Calculations on an O atom (bonded to 2 In, 1 Ga and 1 Zn; 2.79 Å from the defect) at an O vacancy (charge +2; the missing O was bonded to 3 In and 1 Zn; nearest metals In at 1.8 Å, Zn at 2.2 Å, In at 2.4 Å, In at 2.6 Å and Zn at 3.3 Å) in InGaZnO₄ (amorphous, quench rate = 270 K/ps) with LAK on r2SCAN geometries (remark: such values missed their lab check; a learned potential made the glass; includes a lasting rearrangement of the glass) yield an electric quadrupole coupling constant C_Q of the O-17 nucleus of 3.80 MHz. With r²SCAN, we obtain for an O atom (bonded to 2 In and 2 Zn at 1.90 to 2.57 Å) in amorphous indium-zinc oxide (1:3 In:Zn) (quenched sample no. 3, free of defects) (remark: such values missed their lab check; a learned potential made the glass) an electric quadrupole coupling constant C_Q of the O-17 nucleus of 2.16 MHz and an asymmetry parameter η of the electric field gradient tensor of 0.26. Calculations on an O atom (bonded to 3 In and 1 Ga at 1.85 to 2.58 Å) in amorphous In-Ga-Zn oxide (In:Ga:Zn = 2:1:1) (defect-free, quenched sample 7) with HSE06 on r2SCAN geometries (remark: such values missed their lab check; a learned potential made the glass; the sign means little, as η is near 1) yield an electric quadrupole coupling constant C_Q of the O-17 nucleus of -2.23 MHz. Calculations on an O atom (bonded to 3 In and 1 Zn; 2.73 Å from the defect) at an O vacancy holding one H (charge -1; as H on metal; the missing O was bonded to 2 In and 1 Ga; nearest metals In at 1.9 Å, In at 2.1 Å, Ga at 2.9 Å, In at 3.1 Å and Ga at 3.2 Å) in amorphous In-Ga-Zn oxide (In:Ga:Zn = 4:2:3) with LAK on r2SCAN geometries (remark: such values missed their lab check; a learned potential made the glass; it may ionize in a larger cell; metals trap two of the electrons, and in HSE06 such forms are almost never as stable as charge +1; includes a lasting rearrangement of the glass; the sign means little, as η is near 1) yield an electric quadrupole coupling constant C_Q of the O-17 nucleus of -2.09 MHz. Calculations on an O atom (bonded to 1 Ga and 3 Zn at 1.84 to 2.45 Å) in amorphous Ga-Zn oxide (Ga:Zn = 1:2) (defect-free, quenched sample 2) with HSE06 on r2SCAN geometries (remark: such values missed their lab check; a learned potential made the glass) yield an electric quadrupole coupling constant C_Q of the O-17 nucleus of -4.07 MHz. Calculations on an O atom (bonded to 2 In and 1 Ga; to 2 In, 1 Ga and 1 Zn without the defect; 2.97 Å from the defect) at interstitial H (charge -1; as H on metal; nearest metals Ga at 1.7 Å, In at 1.9 Å, In at 3.0 Å, Ga at 3.0 Å and In at 3.2 Å) in a-In–Ga–Zn–O with cation ratio In:Ga:Zn = 2:1:2 with HSE06 on r2SCAN geometries (remark: such values missed their lab check; a learned potential made the glass; usually not the lowest form at this charge) yield an electric quadrupole coupling constant C_Q of the O-17 nucleus of 2.58 MHz. Calculations on an O atom (bonded to 2 Ga and 2 Zn; 3.79 Å from the defect) at interstitial H (charge +1; as a hydroxyl; nearest metals Zn at 2.3 Å, Ga at 2.4 Å, Ga at 2.7 Å, Zn at 2.8 Å and Zn at 3.2 Å) in amorphous In-Ga-Zn oxide (In:Ga:Zn = 1:1:4) with HSE06 on r2SCAN geometries (remark: such values missed their lab check; a learned potential made the glass; includes a lasting rearrangement of the glass) yield an electric quadrupole coupling constant C_Q of the O-17 nucleus of 3.78 MHz. Calculations on an O atom (neighbours Ga at 1.91 Å (which has 4 O), Ga at 1.92 Å (5 O), In at 2.18 Å (6 O); 3.41 Å from the defect) at an O vacancy (charge +2; the missing O was bonded to 4 In; nearest metals In at 2.0 Å, In at 2.2 Å, In at 2.5 Å, Ga at 3.2 Å and In at 3.5 Å) in amorphous In-Ga oxide (In:Ga = 1:2) with HSE06 on r2SCAN geometries (remark: such values missed their lab check; a learned potential made the glass; includes a lasting rearrangement of the glass) yield an electric quadrupole coupling constant C_Q of the O-17 nucleus of 4.71 MHz and an asymmetry parameter η of the electric field gradient tensor of 0.42.